DFT results

We ran r2SCAN meta-GGA on NiPt₃ (No. 187) and found that its compression modulus is 241 GPa.
When AlPO₄-31 is calculated with r2SCAN meta-GGA, the compression modulus is 18 GPa. In experiments on AlPO4 (berlinite, P3121), the bulk modulus is 29.3 GPa (single crystal, 298 K, adiabatic).
When HfGa (No. 63) is calculated with r2SCAN meta-GGA, the compression modulus is 133 GPa.
We ran r2SCAN meta-GGA on TaPd₄Au₄ (No. 139) and found that its compression modulus is 177 GPa.